First-principles data

Formula & Space group & Method & Remark & Formation energy from the elements [eV atom⁻¹] \\
\hline
Al$_{2}$CS & R3m, No. 160 & r²SCAN+D3(BJ) & doubtful: it includes the strain energy of another functional's geometry & -0.63 \\